1. SiC (P6_3mc), substitutional Mo on the Si site at the C core of the basal 90° Shockley partial dislocation, 4H polytype, Burgers vector 1/3⟨1-100⟩, line along ⟨11-20⟩, glide plane (0001), core structure: glide set, with the double-period reconstruction, one defect per 12.3 Å of line: r²SCAN (remark: an electronic state is unsure) nearest-neighbour distance of Mo in the bulk, charge state 0 2.03 Å, Löwdin charge of Mo in the bulk, charge state 0 0.96 e, Hirshfeld μ(Mo), bulk site, charge state 0 1.46 μ_B, relaxation volume Ω_rel in the bulk for charge state 0 7.7 Å^3